Computed values

pirquitasite (silver zinc tin sulfide) (I-4, No. 82), under 4 GPa pressure by HSE06 => min. optical phonon freq. at Γ (imag. as negative) 26.19 cm^-1